First-principles data

Formula, Space group, Case, Theory, Remark, Energy of substitution [eV]
Ti6Al7, R-3m, "Ge substituting for Al (6-fold site), 1 in 28", PBEsol, -, 0.1
barium tungsten oxide, No. 11, "S_{O} defect (site 2 of 3), 1 in 16", HSE06, doubtful: it includes the strain energy of another functional's geometry, 2.6